Calculated properties

ScSBr (space group Pmmn, No. 59) | r2SCAN+D4 | magnetic moment per atom 0.00 μB per atom